formula  space group  case  method  remark  result
the aqueous cleavage of the Y-O bond of YCl2(H2O)-OY(OH)2(H2O) (a cluster model of Y2O3) by H2O2 (keeping its O-O bond)  -  3 further explicit waters, etchant at 1 mol/L, a path on which the metal first binds the new group  ωB97M-V/SMD//B3LYP-D4  this method missed its lab check; the metal has fewer neighbors than in many solids, so may react far more easily than its film; the metal may hold too few waters; ωB97M-V's barriers on metals are below measured ones; forms with a further bridge, which can be much lower, were left out  gas-phase electronic part of the Gibbs energy barrier at 25 °C -4.5 kJ/mol; continuum solvation part of the Gibbs energy barrier at 25 °C 57.5 kJ/mol; zero-point part of the Gibbs energy barrier at 25 °C -9.1 kJ/mol; thermal enthalpy part of the Gibbs energy barrier at 25 °C 0.0 kJ/mol; entropic (-TΔS) part of the Gibbs energy barrier at 25 °C -1.2 kJ/mol
CO(ads) on (Ni,Si)-terminated NiSi(111) (Si precoverage = 5.2 atoms/nm²)  -  surface cell area 1.16 nm²  rev-vdW-DF2  -  shortest bond from adsorbate C to surface Ni 1.79 Å; C-O bond length within the adsorbate 1.15 Å
CoAl (cobalt aluminide)  Pm-3m  B bound to the Al vacancy  r²SCAN  not checked against measurements; run without spin, though r2SCAN would give the crystal moments  log10 of the vacancies per host atom needed to trap half of the B (100 °C) -62.0; log10 of the vacancies per host atom needed to trap half of the B (400 °C) -34.9; log10 of the vacancies per host atom needed to trap half of the B (800 °C) -22.5
amorphous In-Zn oxide (In:Zn = 1:3)  -  O atom (neighbours Zn at 1.94 Å (which has 5 O), Zn at 1.99 Å (4 O), Zn at 2.00 Å (4 O), Zn at 2.01 Å (4 O)), defect-free, quenched sample 3, 1 eV broadening, energy scale calibrated to ZnO's measured peak  r²SCAN with half a core hole  such values missed their lab check; a learned potential made the glass  onset of the O K-edge absorption (where the cross-section reaches 0.25 Mb) 532.09 eV; centroid of the O K-edge absorption (over 528 to 548 eV) 538.66 eV; peak energy of the O K-edge absorption (1st of 2 peaks) 536.2 eV; peak energy of the O K-edge absorption (2nd of 2 peaks) 542.9 eV
isolated slab with 6 metal-atom layers built from bulk P42/nmc HfO2 in the (001) orientation  -  reference cell for hkl: 3.6 × 3.6 × 5.2 Å, adsorbate loading per face: 2 HF per 25 Å²  r²SCAN+rVV10  not checked against measurements; it may have no barrier to the lower form; only metastable  surface energy (mean of both faces, relative to the crystal and free HF at 0 K) -0.55 J/m²; energy relative to the bulk monoclinic (P21/c) phase and free HF at 0 K -16.8 meV per cation; energy change from the bare film (per HF taken up, negative if favorable) -1.842 eV; energy above the lowest structure found for this film 128 meV per cation
gaseous CoCp(C2H4)2  -  -  PBE0-D3(BJ)  -  shortest Co-C distance (centre to ligand) 2.006 Å; longest Co-C distance (centre to ligand) 2.092 Å; intrinsic atomic orbital charge on the central Co 0.87 e; Bader charge on the central Co 0.67 e
reaction [Sn(H2O)5]²⁺ + C6H5O7³⁻ ⇌ [Sn(C6H5O7)(H2O)]⁻ + 4 H2O in aqueous solution  -  ligand, in any protonation state: citrate  ωB97M-V/SMD//B3LYP-D4 with 12 explicit outer waters  this method missed its lab check; the method's mean absolute error on like measurements is 1.8 log units  log10 of the binding constant at 25 °C 10.6; standard Gibbs energy of reaction at 25 °C -60.3 kJ/mol
gas-phase abstraction Co(tmeda)Cl2 + H → Co(tmeda)Cl + HCl  -  tmeda: tetramethylethylenediamine  transition-state theory with Eckart tunneling on r²SCAN-D4//ωB97X-D3(BJ)  not checked against measurements; in ωB97M-V at 300 °C it's limited by collisions, so only an upper bound; overstated, as the saddle lies below the reactants  log10 of the rate constant in cm³ molecule⁻¹ s⁻¹ (100 °C, high-pressure limit) -8.7; log10 of the rate constant in cm³ molecule⁻¹ s⁻¹ (200 °C, high-pressure limit) -8.6; log10 of the rate constant in cm³ molecule⁻¹ s⁻¹ (300 °C, high-pressure limit) -8.6; log10 of the rate constant in cm³ molecule⁻¹ s⁻¹ (400 °C, high-pressure limit) -8.5
interstitial H atom beneath the IrSi(011) surface with Si termination  -  axes b < a < c, 1.3 H atoms/nm², most stable site up to 2.15 Å deep  rev-vdW-DF2  -  largest displacement of a host atom 0.22 Å; strain energy of the host lattice 0.14 eV
bare ruthenium(0001)  -  reaction Ru(tmm)(CO)3 → C7H5O3Ru* + H* (by C-H scission; Ru(tmm)(CO)3 = tricarbonyl(trimethylenemethane)ruthenium) at a full inhibitor layer of 1,2,4-triazole (bound by triazole → C2H3N3*; 3.8 per nm²), less one molecule per cell,, 1.57 nm² supercell  r²SCAN+rVV10  not checked against measurements; the inhibitors move aside, over an unknown barrier  reaction energy (from the separated reactants to the adsorbed products) -2.10 eV
amorphous In-Zn-O with In:Zn = 5:1  -  O atom (neighbours In at 2.14 Å (which has 6 O), In at 2.20 Å (5 O), In at 2.21 Å (6 O), In at 2.23 Å (6 O); 3.87 Å from the defect) at interstitial H (charge -1; as H on metal; nearest metals In at 1.9 Å, In at 2.0 Å, In at 2.7 Å, In at 2.9 Å and In at 3.4 Å)  LAK on r²SCAN geometries  such values missed their lab check; a learned potential made the glass; usually not the lowest form at this charge; includes a lasting rearrangement of the glass  quadrupole coupling C_Q of ¹⁷O -1.63 MHz; field-gradient asymmetry η 0.75
a free-standing (101) film of 8 cation layers cut from polar orthorhombic (Pca21) Hf0.5Zr0.5O2  -  polar axis c, Hf and Zr in alternate planes, at -3% biaxial strain, with 1 × (OH⁻ added on the positive face and H⁺ added on the negative face) per 35 Å² cell  r²SCAN+rVV10  not checked against measurements  mean cation Bader charge in cation layer 1 (counted from the polarization's positive face) 2.60 e; mean cation Bader charge in cation layer 2 (counted from the polarization's positive face) 2.64 e; mean cation Bader charge in cation layer 3 (counted from the polarization's positive face) 2.66 e; mean cation Bader charge in cation layer 4 (counted from the polarization's positive face) 2.66 e; mean cation Bader charge in cation layer 5 (counted from the polarization's positive face) 2.66 e; mean cation Bader charge in cation layer 6 (counted from the polarization's positive face) 2.66 e
HfO2 on GaN(0001)  -  model's 60 Ga atoms bonded to four N in the GaN in a stack  PBEsol on HSE06 geometries  atoms' shifts narrowly missed their lab check; one small model of the interface  mean initial-state Ga 2p binding-energy shift (relative to the mean line inside the GaN) 0.00 eV; lowest initial-state Ga 2p binding-energy shift (relative to the mean line inside the GaN) -0.18 eV; highest initial-state Ga 2p binding-energy shift (relative to the mean line inside the GaN) 0.22 eV
rearranged OH-terminated amorphous InGaZnO4 after adsorption of 6.9 HCl/nm²  -  1.16 nm² surface cell  r²SCAN+rVV10  a rebuilt layer, which a real surface needn't reach; one patch of a glass that a learned potential made  mean Bader charge before the modification (surface In bonded to 1 Cl of the added atoms) 1.98 e; mean Bader charge after the modification (surface In bonded to 1 Cl of the added atoms) 1.95 e; mean length of the intact back bonds to O before the modification (surface In bonded to 1 Cl of the added atoms) 2.182 Å; mean length of the intact back bonds to O after the modification (surface In bonded to 1 Cl of the added atoms) 2.193 Å
dissociation of an isolated C2H5F molecule into CH2FCH2 and H⁻ upon capture of a free electron  -  parent molecule: fluoroethane  B2GP-PLYP-D3(BJ)//ωB97X-D3(BJ)  not checked against measurements  thermochemical threshold energy at 0 K 3.76 eV
zinc-blende indium phosphide  -  W substituting for In, charge state +1, 2 unpaired electrons, free-carrier scattering neglected, defect concentration 1 × 10²⁰ cm⁻³  PBEsol (partly with r²SCAN force constants) + T-matrix and Boltzmann transport  the same calculation in r2SCAN missed its lab check on dopants that give free carriers; the defect's scattering is probably a little low; leaves out scattering by the defect's spin or reorientation  lattice thermal conductivity at 300 K (with only the defect's force-constant change) 27.7 W/(m K)
diamond cubic silicon  -  divacancy (V2) (V(Si)–V(Si)), charge +1, spin 1/2, about C2h symmetry, nucleus: Si with 3 Si at 2.36 to 2.44 Å, 3.7 Å from the atom with the most spin, mean of 4 alike  PBEsol on HSE06 geometries  the ground state is unsure; not the lowest state that a search found  net spin on the atom (in its Voronoi cell) 0.019 electrons
OH-terminated amorphous SiO2 (4.1 OH nm⁻²)  -  reaction [C4H10O3P]* + Ru(chd)(CO)3 → [C4H10O3P]Ru(chd)(CO)2* + CO (Ru(chd)(CO)3 = tricarbonyl(1,3-cyclohexadiene)ruthenium) at a full inhibitor layer of butylphosphonic acid (bound by BuPO3H2 + OH* → PC4H10O3* + H2O; 3.4 per nm²), surface cell area 1.45 nm², p = 10 Pa  transition-state theory on rev-vdW-DF2//r²SCAN+rVV10  not checked against measurements; from a constrained structure, not a true saddle; one patch of a glass that a learned potential made; the slab has a lower form; with estimated vibrations  Arrhenius activation energy of the reaction from the adsorbed state (250 °C) 1.85 eV; log10 of the rate constant of the reaction from the adsorbed state in s⁻¹ (250 °C) -3.9; log10 of the reverse rate constant in s⁻¹ (250 °C) 9.6; log10 of the reaction probability per collision (250 °C) -17.6
reaction 3 Rh(acac)3(g) + 8 SiH3Cl(g) → Rh3Si4(s) + 9 CH3CCH(g) + 4 SiCl2(g) + 63/8 CH2CO(g) + 9/4 CO2(g) + 12 H2(g) + 45/8 H2O(g)  -  acac: acetylacetonate  optB88-vdW//rev-vdW-DF2  this method missed its lab check, putting depositions too far uphill  electronic reaction energy 28.77 eV; reaction free energy with each gas at 1 bar (200 °C) 4.04 eV; reaction free energy with each gas at 1 bar (300 °C) -0.55 eV; reaction free energy with each gas at 1 bar (400 °C) -5.12 eV
the aqueous equilibrium [HfCl(OH)5]²⁻ + Cl⁻ + H⁺ ⇌ [HfCl2(OH)4]²⁻ + H2O  -  -  PBE0-D3(BJ)/SMD//B3LYP-D4 with 12 explicit outer waters  not checked against measurements, and ωB97M-V/SMD's mean absolute error on binding constants is 1.8 log units  log10 of the equilibrium constant at 25 °C 1.6
amorphous multicomponent oxide with In, Ga and Zn cations in a mole ratio of 1:2:1  -  O atom (neighbours Ga at 1.84 Å (which has 5 O), Ga at 1.85 Å (4 O), Zn at 2.16 Å (5 O), Zn at 2.44 Å (5 O)), pristine structure from quench run 1  r²SCAN ΔSCF  not checked against measurements; a learned potential made the glass  core-level O 1s binding-energy shift (relative to its element's mean in the defect-free film) -0.11 eV
an isolated pair of neutral B and Xe atoms  -  lowest electronic state found, classical scattering by the repulsive part of the potential, by centre-of-mass energy  scalar-relativistic MP2  not checked against measurements; less sure, as one determinant describes the pair poorly  momentum-transfer cross section (at 300 eV) 1.64 Å²; momentum-transfer cross section (at 1000 eV) 0.737 Å²; momentum-transfer cross section (at 3000 eV) 0.306 Å²
otherwise H-covered GaN(0001)  -  reaction NH3(g) + C2H5* → NH2* + C2H6(g) (exchange with a surface group; the molecule's H atom bonds to the surface group's C atom, and the rest of the molecule stays on the surface) at a surface Ga atom, H on three top atoms in four, a neighbouring Ga bears H, 1.05 nm² cell  ωB97M-V//r²SCAN+rVV10  not checked against measurements  adsorption energy before reaction (negative if bound) -1.94 eV; reaction energy (from the separated reactants to the separated products) -0.58 eV; reaction energy (from the separated reactants to the adsorbed products, before desorption) -1.10 eV; desorption energy of the gaseous product 0.53 eV
interstitial hydrogen in amorphous indium gallium oxide (In:Ga = 1:2)  -  180-atom cell, configuration 2  r²SCAN  a learned potential made the glass; not checked against measurements; the RPA puts such levels lower in energy  transition level below conduction band (+1/-1, between each charge's most stable site, counting only the hydride at -1) -0.91 eV; transition level below conduction band (+1/-1, between each charge's most stable site) -0.51 eV